Computed values

Hf2Ti3N5 (C2/m) was studied in rSCAN, where its density of states within about 0.2 eV of the Fermi level equals 0.376 states/eV per atom. InCrF4 (P-43m) was studied in GGA-PBE, where its density of states within about 0.2 eV of the Fermi level equals 1.009 states/eV per atom, its spin polarisation near the Fermi level equals 100 % and its largest spin moment on one atom equals 2.826 μB. Within GGA-PBEsol, TiAlN2 (P4/mmm) is found to have a density of 4.785 g/cm³, a mean distance to the nearest neighbour of 2.064 Å, a lattice constant a of 2.919 Å, a lattice constant c of 4.188 Å and a mean distance from the Ti site to its 6 nearest neighbours of 2.074 Å. Within GGA-PBEsol, SnBi (I-4m2) is found to have a density of states within about 0.2 eV of the Fermi level of 0.534 states/eV per atom and a mean Fermi velocity of 10.76 10⁵ m/s. Within GGA-PBE, LiMnF3 (Pccn) is found to have an energy of formation of -2.6 eV per atom. Li2Zn (P6/mmm) was studied in LDA, where its elastic Debye temperature equals 361.2 K. Within SevenNet-l3i5 (machine-learned potential), CdZrH6 (R-3m) is found to have an elastic constant C44 of 19.81 GPa, a Poisson's ratio (Hill average) of 0.390, a longitudinal speed of sound in a polycrystal of 5.297 km/s, a transverse speed of sound in a polycrystal of 2.253 km/s and an elastic Debye temperature of 377.1 K. Within GGA-PBE, Fe3PdPtNi (P3m1) (remark: doubtful: it includes the strain energy of another functional's geometry) is found to have an energy of formation of 0.0 eV per atom. Within LDA, SrCdO2 (R-3m) is found to have an energy of formation of -2.2 eV per atom. Within r²SCAN, Sc5In2N7 (R-3m) (+2.25% biaxial strain in the (0001) plane) is found to have a mean electron mass of 0.56 electron masses. Al7P2As5 (R3m) was studied in GGA-PBE, where its transverse speed of sound in a polycrystal equals 3.579 km/s and its elastic Debye temperature equals 417.8 K. Within GGA-PBE, Sr3MgNb2O9 (strontium magnesium niobate) (P-3m1) (+1% strain along the [11-20] axis, no transverse cell relaxation) is found to have a mean electron mass of 0.71 electron masses.